DFT results

LuNbO4 (F-43m, #216) by DFT-r2SCAN (remark: doubtful) => hole mass (harmonic mean over directions) 2.016 m_e
CoAl3 (P63/mmc, #194) by DFT-r2SCAN => formation energy -0.38 eV per atom [measured: CoAl3 (phase not stated): formation enthalpy -36.4 kcal/mol (298 K)]